[HSE06 on r2SCAN geometries] R3m-phase InGaZnO4 doped on the Zn site at Re/(Re + Zn) = 11.1 at.% (1.4×10²¹ Re atoms/cm³), crystal with Ga and Zn in separate layers, ordered array of neutral dopants, lattice fixed at undoped r2SCAN, site symmetry 1, no SOC (remark: not checked against measurements; another form is close in energy, and other methods may prefer it): theoretical centroid of the second-lowest majority-spin impurity band in the band gap, measured from the valence band maximum = 1.51 eV, theoretical second-lowest majority-spin in-gap impurity band bottom above the VBM = 1.49 eV, theoretical upper band edge of the second-lowest majority-spin defect band in the gap, relative to the valence band top = 1.52 eV, filling of the second-lowest spin-majority impurity band within the gap = 100 %, fraction of the second-lowest majority-spin impurity band in the gap localized on Re = 67 %, projection of the second-lowest majority-spin in-gap impurity band onto the atoms adjacent to Re = 21 %
[TASK on r2SCAN geometries] InGaZnO4 (R3m) with V on 11.1% of the In sites (1.4×10²¹ cm⁻³), crystal with Ga and Zn in separate layers, periodic array of neutral dopants, at the undoped r2SCAN lattice, site symmetry m, no spin-orbit coupling (remark: not checked against measurements; another form is close in energy, and other methods may prefer it; the relaxation didn't fully converge): theoretical centroid of the second-lowest majority-spin impurity band in the band gap, measured from the valence band maximum = 2.62 eV, theoretical second-lowest majority-spin in-gap impurity band bottom above the VBM = 2.61 eV, theoretical upper band edge of the second-lowest majority-spin defect band in the gap, relative to the valence band top = 2.63 eV, filling of the second-lowest spin-majority impurity band within the gap = 0.0 %, fraction of the second-lowest majority-spin impurity band in the gap localized on V = 90 %, projection of the second-lowest majority-spin in-gap impurity band onto the atoms adjacent to V = 5 %
[HSE06 on r2SCAN geometries] β-Ga2O3:Te (C2/m) with [Te] = 1.6×10²¹ cm⁻³ (4.17% of the Ga sites), ordered array of neutral impurities, 6 nearest-neighbor O, pure host's r2SCAN lattice, local symmetry Cs, spin-orbit coupling neglected (remark: not checked against measurements; another form is close in energy, and other methods may prefer it): theoretical centroid of the second-lowest majority-spin impurity band in the band gap, measured from the valence band maximum = 3.60 eV, theoretical second-lowest majority-spin in-gap impurity band bottom above the VBM = 3.44 eV, theoretical upper band edge of the second-lowest majority-spin defect band in the gap, relative to the valence band top = 3.69 eV, filling of the second-lowest spin-majority impurity band within the gap = 100 %, fraction of the second-lowest majority-spin impurity band in the gap localized on Te = 55 %, projection of the second-lowest majority-spin in-gap impurity band onto the atoms adjacent to Te = 30 %
[HSE06 on r2SCAN geometries] 4H polytype of SiC (P6₃mc) with vanadium substituted for 6.25% of its silicon atoms (3.0×10²¹ dopants per cm³), periodic array of neutral dopants, site beside 4 C (quasi-cubic), at the undoped r2SCAN lattice, no spin-orbit coupling (remark: not checked against measurements): theoretical centroid of the second-lowest majority-spin impurity band in the band gap, measured from the valence band maximum = 1.89 eV, theoretical second-lowest majority-spin in-gap impurity band bottom above the VBM = 1.45 eV, theoretical upper band edge of the second-lowest majority-spin defect band in the gap, relative to the valence band top = 1.99 eV, filling of the second-lowest spin-majority impurity band within the gap = 11 %, fraction of the second-lowest majority-spin impurity band in the gap localized on V = 80 %, projection of the second-lowest majority-spin in-gap impurity band onto the atoms adjacent to V = 7 %
[HSE06 on r2SCAN geometries] 4H polytype of SiC (P6₃mc) with manganese substituted for 6.25% of its silicon atoms (3.0×10²¹ dopants per cm³), periodically repeated neutral dopants, k site coordinated by 4 C, r2SCAN lattice constants of the pristine host, site symmetry 3m, no SOC (remark: not checked against measurements; another form is close in energy, and other methods may prefer it): theoretical centroid of the second-lowest majority-spin impurity band in the band gap, measured from the valence band maximum = 2.06 eV, theoretical second-lowest majority-spin in-gap impurity band bottom above the VBM = 1.36 eV, theoretical upper band edge of the second-lowest majority-spin defect band in the gap, relative to the valence band top = 2.54 eV, filling of the second-lowest spin-majority impurity band within the gap = 11 %, fraction of the second-lowest majority-spin impurity band in the gap localized on Mn = 44 %, projection of the second-lowest majority-spin in-gap impurity band onto the atoms adjacent to Mn = 31 %
[TASK on r2SCAN geometries] Zn2SnO4 (P4122) with Mo on 25% of the Sn sites (3.1×10²¹ cm⁻³), periodic array of neutral dopants, at the undoped r2SCAN lattice, no spin-orbit coupling (remark: not checked against measurements): theoretical centroid of the second-lowest majority-spin impurity band in the band gap, measured from the valence band maximum = 2.79 eV, theoretical second-lowest majority-spin in-gap impurity band bottom above the VBM = 2.60 eV, theoretical upper band edge of the second-lowest majority-spin defect band in the gap, relative to the valence band top = 2.98 eV, filling of the second-lowest spin-majority impurity band within the gap = 0.0 %, fraction of the second-lowest majority-spin impurity band in the gap localized on Mo = 76 %, projection of the second-lowest majority-spin in-gap impurity band onto the atoms adjacent to Mo = 18 %
[HSE06 on r2SCAN+rVV10 geometries] 2H-MoTe2 (P63/mmc) doped on the Te site to F/(F + Te) = 6.25% (1.6×10²¹ cm⁻³), bulk, neutral dopants in a periodic supercell, pristine r2SCAN+rVV10 lattice constants, 3m site symmetry, SOC neglected (remark: not checked against measurements; another form is close in energy, and other methods may prefer it): theoretical centroid of the second-lowest majority-spin impurity band in the band gap, measured from the valence band maximum = 0.70 eV, theoretical second-lowest majority-spin in-gap impurity band bottom above the VBM = 0.21 eV, theoretical upper band edge of the second-lowest majority-spin defect band in the gap, relative to the valence band top = 1.07 eV, filling of the second-lowest spin-majority impurity band within the gap = 22 %, fraction of the second-lowest majority-spin impurity band in the gap localized on F = 0.0 %, projection of the second-lowest majority-spin in-gap impurity band onto the atoms adjacent to F = 71 %
[TASK on r2SCAN geometries] β-Ga2O3:Mn (C2/m) with [Mn] = 3.2×10²¹ cm⁻³ (8.33% of the Ga sites), ordered array of neutral impurities, 6 nearest-neighbor O, pure host's r2SCAN lattice, local symmetry Cs, spin-orbit coupling neglected (remark: not checked against measurements; another form is close in energy, and other methods may prefer it): theoretical centroid of the second-lowest majority-spin impurity band in the band gap, measured from the valence band maximum = 2.45 eV, theoretical second-lowest majority-spin in-gap impurity band bottom above the VBM = 2.26 eV, theoretical upper band edge of the second-lowest majority-spin defect band in the gap, relative to the valence band top = 2.55 eV, filling of the second-lowest spin-majority impurity band within the gap = 0.0 %, fraction of the second-lowest majority-spin impurity band in the gap localized on Mn = 61 %, projection of the second-lowest majority-spin in-gap impurity band onto the atoms adjacent to Mn = 31 %